formula & symmetry & theory & result \\
\hline
Ag2BeSiTe4 & I-4 & GW (G₀W₀@r2SCAN) & calculated E$_g$ (direct) 2.03 eV; renormalisation factor Z at the valence-band maximum 0.78; quasiparticle weight at the conduction band minimum 0.78; calculated E$_g$^SOC 1.75 eV; calculated minimum direct band gap with spin-orbit coupling 1.87 eV \\
Mg$_9$Si$_5$ & R-3, no. 148 & HSE & calculated E$_g$ (direct) 0.66 eV; calculated E$_g$^SOC 0.42 eV \\
UNa$_2$SiO$_6$ & P4$_2$/m, no. 84 & HSE & calculated E$_g$ (direct) 4.23 eV; calculated E$_g$^SOC 3.99 eV; calculated minimum direct band gap with spin-orbit coupling 4.02 eV \\
C12H14Cl4N2Pt & P-1 & HSE & calculated E$_g$ (direct) 3.31 eV; calculated E$_g$^SOC 3.01 eV; calculated minimum direct band gap with spin-orbit coupling 3.03 eV \\